[r2SCAN] Ti6ZnSn in P-6m2: magnetic moment per atom = 0.0 Bohr magnetons per atom